Simulation summary

| formula | symmetry | system | theory | remark | A(¹¹⁵In) principal value (smallest in magnitude) [MHz] | indium-115 hyperfine tensor eigenvalue with the second-largest absolute value [MHz] | largest-magnitude principal value of the ¹¹⁵In hyperfine tensor [MHz] |
|---|---|---|---|---|---|---|---|
| InGaZnO₄ | P2/m, monoclinic | N_O–Zn_Ga pair, Ga and Zn ordered in rows, charge +3, spin 1/2, on the O site with 1 Ga and 3 In at a mean 2.15 Å, about C1 symmetry, nucleus: In with 6 O at 2.12 to 2.32 Å, 3.07 Å from the atom with the most spin | HSE06 | the isotropic part lacks core polarization | 42.7 | 42.8 | 49.6 |
| bixbyite In₂O₃ | Ia3̄, cubic | Co_In center, charge +1, spin 1/2, on the In site with 6 O at a mean 2.18 Å, about S6 symmetry, nucleus: In with 6 O at 2.11 to 2.22 Å, 3.82 Å from the atom with the most spin, mean of 6 alike | HSE06 | the isotropic part lacks core polarization | 33.6 | 33.9 | 35.8 |